Q: What does r2SCAN+rVV10 give for the reaction Co(HCOO)* + Cl* + HCOOH(g) → Co(HCOO)2* + HCl(g) at the added Co atom (originally bonded to 4 Cl) on CoCl2(10-14) slab with one more CoCl2 unit (A = 1.49 nm² per surface cell) (remark: not checked against measurements)?
A: The reaction energy of the ligand's uptake is -0.19 eV.

Q: What does rev-vdW-DF2//r2SCAN+rVV10 give for the reaction Sn(N2H4)* + N2H4(g) → Sn(N2H4)2* at a top Sn atom (originally bonded to 5 O and 1 F) on fluorinated (110) face of rutile-phase SnO2 carrying 9.3 fluorine atoms per square nanometer (A = 1.29 nm² per surface cell) (remark: not checked against measurements; a state may be metastable; sensitive to the slab's thickness)?
A: The reaction energy of the ligand's uptake is -0.10 eV.

Q: What does HSE06-D3(BJ)//r2SCAN+rVV10 give for the reaction Y* + F* + SiI4(g) → YI* + SiFI3(g) at a top Y atom (originally bonded to 3 O and 3 F) on fluorinated Y2O3(111) surface of the bixbyite phase at a F coverage of 3.1 nm⁻² (A = 1.94 nm² per surface cell) (remark: not checked against measurements; a state may be metastable)?
A: The reaction energy of the ligand's uptake is -0.62 eV.

Q: What does ωB97M-V//r2SCAN+rVV10 give for the reaction Ga(Me2amd)* + F* + H(Me2amd)(g) → Ga(Me2amd)2* + HF(g) (Me2amd = N,N'-dimethylacetamidinate) at a top Ga atom (originally bonded to 6 F) on GaF3(01-12) at its sixfold site (2.01 nm² cell) (remark: not checked against measurements; a state may be metastable)?
A: The reaction energy of the ligand's uptake is 0.30 eV.

Task: estimate the HSE06-D3(BJ)//r2SCAN+rVV10 result for the reaction Hf* + F* + HNMe2(g) → Hf(NMe2)* + HF(g) at a top Hf atom (originally bonded to 6 F) on HfF4(-111) (1.78 nm² cell) (remark: not checked against measurements).
Answer: reaction energy of the ligand's uptake 0.68 eV

Q: What does r2SCAN+rVV10 give for the reaction Si(dmae)* + Hdmae(g) → Si(dmae)2* + H* (on O) (dmae = 2-dimethylaminoethoxide) at a top Si atom (originally bonded to 4 O) on a-SiO2 with 1.4 free OH/nm² (A = 1.45 nm² per surface cell) (remark: not checked against measurements; a state may be metastable; another Si also takes a fifth neighbour, which the equation doesn't show; one patch of a glass that a learned potential made; the site is in a strained three-membered ring; the surface is metastable, as it has a lower form)?
A: The reaction energy of the ligand's uptake is -1.05 eV.

Q: What does RPBE//r2SCAN+rVV10 give for the reaction Cu* + Cl* + HI(g) → CuI* + HCl(g) at a top Cu atom (originally bonded to 3 Cl) on CuCl(110) (A = 1.60 nm² per surface cell) (remark: not checked against measurements; the whole slab distorted, so it may not be the real surface)?
A: The reaction energy of the ligand's uptake is -0.48 eV.

Q: What does RPBE//r2SCAN+rVV10 give for the reaction SnI3* + F* + HI(g) → SnI4* + HF(g) at a top Sn atom (originally bonded to 6 F) on SnF4(001) (A = 1.65 nm² per surface cell) (remark: not checked against measurements; a state may be metastable)?
A: The reaction energy of the ligand's uptake is -0.16 eV.